When C₄H₈CuN₂O₄ in P2₁/c, monoclinic is calculated with r²SCAN+rVV10, the shortest N–H bond length is 1.02 Å, the shortest H–C bond length is 1.09 Å, the shortest C–O bond length is 1.24 Å and the shortest Cu–O bond length is 1.94 Å. When C₅H₅NICl in P-1, triclinic is calculated with r²SCAN+rVV10, the 5p orbital population per I atom (occupied states) is 5.7, the occupied I 5p band center relative to the valence band maximum is -0.32 eV, the 3p orbital population per Cl atom (occupied states) is 5.0 and the occupied Cl 3p band center relative to the valence band maximum is -3.95 eV. We ran r2SCAN on Pd₅CaSi₃ in Pnma, orthorhombic and found that its 4d orbital population per Pd atom (occupied states) is 9.3, its centre of gravity of the occupied Pd 4d states with respect to the Fermi energy is -3.92 eV, its 3p orbital population per Si atom (occupied states) is 2.9 and its centre of gravity of the occupied Si 3p states with respect to the Fermi energy is -3.94 eV. When Sn₂Ga₂Au₇Ag in I4/mmm, tetragonal is calculated with r2SCAN, the atomic volume is 21.2 Å³/atom. We ran r2SCAN on Al₂EuSi₂ in P-3m1, trigonal and found that its L* is 70, its a* value is 0.00, its b* value is -7 and its chroma in the CIE L*a*b* colour space is 7. When C₁₅H₈Br₂O₃ in P-1, triclinic is calculated with r²SCAN+rVV10, the mean atoms-in-molecules (AIM) charge on C is 0.16 e, the mean atoms-in-molecules (AIM) charge on H is 0.16 e, the mean atoms-in-molecules (AIM) charge on O is -1.18 e and the mean atoms-in-molecules (AIM) charge on Br is -0.09 e. When GaIrFeMn in F-43m, cubic is calculated with r2SCAN, the d ln μ/d ln V of the magnetic moment μ is 1.04 and the K is 165 GPa. We ran HSE06 on AmCoCsSe₃ in Cmcm, orthorhombic and found that its calculated VBM–CBM gap is 0.71 eV.